Computed values

## Sc3BiAs (Pnma)
r2SCAN meta-GGA results
K0: 74 GPa

## SmZnAsO (P4/nmm)
r2SCAN meta-GGA results
mass density: 7.11 g/cc
ΔE vs. competing phases: -72 meV atom⁻¹

## Ga12SbAs2P9 (I222)
r2SCAN+rVV10 results
formation energy from the elements: -0.46 eV per atom

## Ca2Al6O11 (P4_2/mnm)
r2SCAN meta-GGA results
volume: 9.3 Å3/atom